Simulation summary

Task: estimate the r2SCAN result for rhombohedral Al₆InP₇ (R3m, #160).
Answer: effective mass of electrons 0.34 m₀